Simulation summary

We ran DFT-PBEsol on the chalcopyrite CuBSe₂(110) surface (d_slab = 9.3 Å) and found that its electron affinity (EA) is 4.04 eV.
When Mg2Cd2S3Te in R3m is calculated with r2SCAN+rVV10 (remark: doubtful: it includes the strain energy of another functional's geometry), the heat of formation is -1.06 eV/atom.
When a slab model of the (001) surface of BiRuPb₂O₆ (ca. 8 Å thick, in the ordered crystal's own setting) is calculated with DFT (LDA) (remark: not the ground state), the net spin moment is 0.25 μ_B/atom.
When rhombohedral sodium hexafluorobismuthate (NaBiF₆) in R3̄ is calculated with DSH, the calculated HOMO-LUMO energy gap ΔEHL is 9.300 eV.
When Cu substituting for Sn in ilmenite CdSnO3 in R-3 (1 in 8) is calculated with DFT-HSE06, the calculated widest band gap in the vicinity of the Fermi level is 1.763 eV, the calculated HOMO-LUMO energy gap ΔEHL is 0.000 eV, the total magnetic moment per cell is 1 μ_B and the maximum atom-resolved spin moment is 0.823 μ_B. In experiments on undoped CdSnO3 (ilmenite, R-3), the band gap is 3.07 eV.
We ran DFT-r2SCAN on K substituting for Sr in LiSr2RuO6 in P21/c (1 in 8) and found that its lattice parameter along the a axis is 5.547 Å, its b is 5.546 Å, its lattice parameter c is 9.543 Å, its average distance from the dopant site to its 12 nearest neighbors is 2.821 Å and its relative change in volume per atom is 0.257 %.
When the monoclinic ThPo₂Br₂(001) surface in C2/m (d_slab = 6.7 Å) is calculated with PET-MAD-S 1.6 (machine-learned potential), the surface energy γ is 0.07 J m⁻².
We ran PET-OMat-S (machine-learned potential) on LaRuIn4 in Pmma and found that its bulk modulus B0 is 70 GPa.
When a (100) film of BaRh2GeP (about 8 Å thick, with Ir for the outermost Rh) is calculated with HISS, the calculated VBM–CBM gap is 0.00 eV.
When the trigonal ZnHg₂Te₃(112̄0) surface in P3m1 (d_slab = 9.0 Å) is calculated with DFT (LDA) (remark: doubtful: it includes the strain energy of another functional's geometry), the surface energy γ is 0.28 J m⁻².
When V(C)⁰ (site 1 of 4) in triclinic MoSi₃C₄ in P1 (32-atom simulation cell) is calculated with DFT-r2SCAN (remark: doubtful: the cells may differ in a second way, such as a distortion that only some of them made, so their differences needn't come from the stated change), the largest displacement magnitude among host-lattice atoms is 0.335 Å.
We ran WC on the tetragonal ZnCdMg₂Se₄(100) surface in I4̄2m (d_slab = 14.8 Å) and found that its valence band maximum below the vacuum level is 5.96 eV.
When the tetragonal Ni₂RhSc₃(101) surface in P4/mmm (d_slab = 9.0 Å) is calculated with DFT-PBEsol, the surface energy γ is 2.01 J m⁻².
When a neutral Mg-on-Ni antisite in MgNi4Al8 in C2/m (26-atom cell) is calculated with DFT-HSE06, the near-Fermi-level density of states (DOS, window half-width ≈ 0.4 eV) is 0.236 states/eV per atom.
When Ba(La) (7-fold site) in monoclinic lanthanum oxyorthosilicate (sublattice concentration 1/8) is calculated with AM05, the total magnetic moment per cell is 1 μ_B and the maximum atom-resolved spin moment is 0.548 μ_B.
We ran r2SCAN+rVV10 on Nb(Mg) (site 2 of 2) in trigonal magnesium orthosilicate (Mg₂SiO₄) in P3̄m1 (sublattice concentration 1/12) and found that its total magnetic moment per cell is 3 μ_B and its maximum atom-resolved spin moment is 1.441 μ_B.